DFT results

We ran r2SCAN meta-GGA on AlGaSb2 (P2/m) (remark: without LO-TO splitting) and found that its top zone-centre optical mode is 386 1/cm.